Formula & Space group & Theory & Spin moment of U [μB] & lab value \\
\hline
UO & Fm-3m & revTPSS & 1.50 & - \\
ThSi2-type USi2 & - & r²SCAN & 2.15 & - \\
UO2 & Fm-3m & optB86b-vdW & 1.68 & ordered moment = 1.8 μB (for U, neutron diffraction) \\
tetragonal U3Si & - & optB86b-vdW & 0.00 & - \\